Within hybrid DFT (HSE06), chlorine substituting for selenium in hexagonal Mo2SeTe3 [#187] (on 1 of 6 sublattice sites) (remark: doubtful: the step to a band edge, which was taken from another method's bands, may not hold here) is found to have a calculated ε(lowest unoccupied) − ε(highest occupied) of 0.000 eV.
Within HSE03, triclinic Sn2Si4CGe5 [#1] (remark: doubtful: the step to a band edge, which was taken from another method's bands, may not hold here) is found to have a calculated ε(lowest unoccupied) − ε(highest occupied) of 0.000 eV.
Within DFT (PBE), arsenic substituting for silicon in tetragonal Ge5Si [#119] (on 1 of 5 sublattice sites) is found to have a calculated ε(lowest unoccupied) − ε(highest occupied) of 0.000 eV.
Within rVV10, nitrogen substituting for selenium in hexagonal MoSeTe [#187] (on 1 of 8 sublattice sites) (remark: doubtful: the moment doesn't fit the electron count, so bands are partly filled on this k-mesh) is found to have a calculated ε(lowest unoccupied) − ε(highest occupied) of 0.000 eV.
Within RPBE, orthorhombic CdHgSTe [#25] (biaxially strained by +2% in the (001) plane (tetragonal {001})) is found to have a calculated ε(lowest unoccupied) − ε(highest occupied) of 0.034 eV.
A neutral O vacancy (site 3 of 6) in MgCd3Zn2O6 [P3m1] (36-atom cell) was studied in DFT (r2SCAN), where its calculated ε(lowest unoccupied) − ε(highest occupied) equals 0.175 eV.
Within DFT (PBEsol), the neutral hydrogen interstitial in orthorhombic Ga3Sb2As [#44] (30 atoms per supercell) is found to have a calculated ε(lowest unoccupied) − ε(highest occupied) of 0.000 eV.
A neutral H interstitial in SiGe [R-3m] (52-atom cell) was studied in GFN1-xTB (tight binding), where its calculated ε(lowest unoccupied) − ε(highest occupied) equals 0.000 eV.
Within DFT (PBE), a neutral aluminum antisite on the antimony site in tetragonal Al2PSb [#115] (32 atoms per supercell) (remark: doubtful: the moment doesn't fit the electron count, so bands are partly filled on this k-mesh) is found to have a calculated ε(lowest unoccupied) − ε(highest occupied) of 0.000 eV.
Within DFT (PBE), trigonal SnSiGe2 [#156] is found to have a calculated ε(lowest unoccupied) − ε(highest occupied) of 0.041 eV.
O substituting for N (site 2 of 2) in Ti4AlN3 [P63/mmc] (16.7% O) was studied in PW91, where its calculated ε(lowest unoccupied) − ε(highest occupied) equals 0.000 eV.
Within DFT (PBEsol), lead substituting for indium in orthorhombic InS (indium monosulfide) [#58] (x_Pb = 12.5%) is found to have a calculated ε(lowest unoccupied) − ε(highest occupied) of 0.000 eV.
Within DFT-LDA, selenium substituting for sulfur in hexagonal WMoS2Te2 [#187] (on 1 of 8 sublattice sites) is found to have a calculated ε(lowest unoccupied) − ε(highest occupied) of 0.000 eV.
Within WC, a substitutional iodine impurity in trigonal Te (tellurium) [#152] (on 1 of 27 sublattice sites) is found to have a calculated ε(lowest unoccupied) − ε(highest occupied) of 0.000 eV.
Within r2SCAN+rVV10, trigonal ZrTiS3Se [#156] is found to have a calculated ε(lowest unoccupied) − ε(highest occupied) of 0.022 eV.
Within DFT (PBEsol), germanium substituting for gallium in CuAu-ordered Ga2PAs [#115] (x_Ge = 25%) is found to have a calculated ε(lowest unoccupied) − ε(highest occupied) of 0.000 eV.